Simulation summary

dissociation of adsorbed Al(N(CH3)2)3 into adsorbed Al(N(CH3)2)2 and N(CH3)2 on Al/Co-terminated CoAl(110)
functional: r2SCAN+rVV10//rev-vdW-DF2
remark: the same calculation in rev-vdW-DF2 missed its lab check; the program warned about an electronic state; the barrier may be far too high, as the path may not begin at the reactant's lowest pose; the slab's lower magnetic state isn't used
forward activation barrier from the adsorbed reactant: 0.21 eV
apparent activation energy relative to the gas-phase reactant: -2.44 eV

clean copper (111) surface, reaction [C4H9S]* + Ru(EtCp)2 → EtCp* + [C4H9S]Ru(EtCp) (Ru(EtCp)2 = bis(ethylcyclopentadienyl)ruthenium) at a full inhibitor layer of butanethiol (bound by BuSH → C4H9S* + ½ H2; 6.1 per nm²), less one molecule per cell,, 1.48 nm² supercell
functional: rev-vdW-DF2//r2SCAN+rVV10
remark: not checked against measurements; a higher saddle may lie on the way; an inhibitor lifts off the surface, over an unknown barrier; an unconfirmed saddle; includes a rearrangement of the surface; the top may be a constrained point on the way into the layer
TS energy relative to separated reactants: 2.27 eV
surface reaction barrier starting from the adsorbed state: 2.95 eV

Si4O5N2 (amorphous), one Ne atom, bottleneck of one simulation box, ring composition Si7N2O5, nearest atom of the unperturbed glass 2.11 Å from the center, minimum guest–host separation r(Ne···N) = 2.31 Å
functional: r2SCAN on r2SCAN+rVV10 geometries
remark: not checked against measurements; a learned potential made the glass; the barrier is only a lower bound for its path; the top is approximate, as no saddle converged
activation energy for permeation, from the gas phase to the top of the easiest path through the glass: 1.07 eV
diffusion barrier (highest point on the lowest-barrier path through the glass, relative to the lowest-energy site): 1.11 eV

monoclinic hafnium(IV) oxide, Ti replacing Hf (TiHf), charge -1, spin 1/2, about C1 symmetry, nucleus: O with 3 Hf at 2.11 to 2.21 Å and 1 Ti at 2.19 Å, 2.19 Å from the atom with the most spin
functional: r2SCAN on HSE06 geometries
remark: in a test radical the isotropic part was over 25% off the all-electron value
Fermi contact hyperfine coupling a_iso of ¹⁷O: -0.43 MHz
uniaxial hyperfine constant b of the oxygen-17 nucleus (A∥ = a + 2b): -2.23 MHz

Ge(111) with a full layer of Cl, one on each top Ge atom, etch step (*Ge)GeCl3 → *GeCl + GeCl2(g) (GeCl2 leaving; once the site has reacted with 2 HCl), 1.25 nm² surface cell
functional: r2SCAN+rVV10
remark: not checked against measurements; includes the strain of a crowded layer
reaction energy with the adsorbed products as the final state: -0.32 eV

(111) facet of Al3Sc, Al/Sc-terminated, with adsorbed CO, surface cell area 1.16 nm²
functional: rev-vdW-DF2
remark: the surface itself rearranges; at best metastable in rev-vdW-DF2; lies above a mixture of thinner and denser layers in rev-vdW-DF2
work function at a coverage of 11.2 per nm²: 5.63 eV

Ir(CH2CHCH2)* → Ir(CH2CHCH)* + H* on Al/Ir-terminated IrAl(110)
functional: harmonic transition-state theory on optB88-vdW//rev-vdW-DF2
remark: the same calculation in rev-vdW-DF2 missed its lab check on barriers
log10 of the forward rate constant in s⁻¹ at 200 °C: 4.3
log10 of the forward rate constant in s⁻¹ at 300 °C: 5.8
log10 of the forward rate constant in s⁻¹ at 400 °C: 6.8
log10 of the reverse rate constant in s⁻¹ at 300 °C, per site at unit coverages: 4.9

amorphous InGaZnO4, Zn atom (with a share of the trapped electrons; neighbours O at 1.97 and 2.07 Å; H at 2.02 Å; nearest metal In at 2.75 Å; 1.91 Å from the defect) at an O vacancy holding one H (charge -1; as H on metal; the missing O was bonded to 1 Ga and 2 Zn; nearest metals Ga at 1.7 Å, Zn at 1.9 Å, Zn at 2.1 Å, Ga at 3.2 Å and Ga at 3.6 Å)
functional: r2SCAN meta-GGA
remark: a learned potential made the glass; it may ionize in a larger cell; metals trap two of the electrons, and in HSE06 such forms are almost never as stable as charge +1
excess s-electron population in the atomic sphere over that of the same atom in the absence of the defect: 0.07